First-principles data

orthorhombic NiSi (nickel monosilicide) (#62), V_Si–C complex, nearest neighbors of C: 5 Ni; DFT-r2SCAN; ħω_min of the three C normal modes (frozen host): 28 meV; ħω_2 of C in the frozen host (ω<sub>1</sub> ≤ ω<sub>2</sub> ≤ ω<sub>3</sub>): 51 meV; ħω_max of the three C modes (fixed host): 66 meV
trigonal Ta<sub>2</sub>N (ditantalum nitride) (#162), C hopping between interstitial positions, kick-out geometry at rest (C replaces N, which is ejected), at the highest saddle point of 3D diffusion, 4 nearest-neighbour Ta, N host atoms relaxed off their sites; DFT-r2SCAN; energy ħω of the lower of the two C modes transverse to the diffusion path (frozen lattice): 40 meV; higher vibrational energy ħω of C perpendicular to the migration path (host atoms fixed): 128 meV
cubic TiRu (#221), V_Ti–C complex, C adjacent to 4 Ru and 1 Ti; DFT-r2SCAN; ħω_min of the three C normal modes (frozen host): 48 meV; ħω_2 of C in the frozen host (ω<sub>1</sub> ≤ ω<sub>2</sub> ≤ ω<sub>3</sub>): 51 meV; ħω_max of the three C modes (fixed host): 51 meV